{"formula": "Zr2CuSi2", "sg": "C2/m", "xc": "r2SCAN", "elastic stiffness constant C46 [GPa]": 1.0}